First-principles data

* SrCaFe2O4 (P4/mmm), 1/1 superlattice: GGA-PBE total magnetic moment per atom 0.73 μ_B/atom
* MnFe3Pt2Ni2 (Amm2): DFT-LDA total magnetic moment per atom 1.66 μ_B/atom
* FeCoPd (P3m1): GGA-PBEsol total magnetic moment per atom 1.55 μ_B/atom
* Cs2V2I3Br3 (P-3m1), 2 + 2 superlattice: GGA-PBEsol (remark: not the ground state) total magnetic moment per atom 0.60 μ_B/atom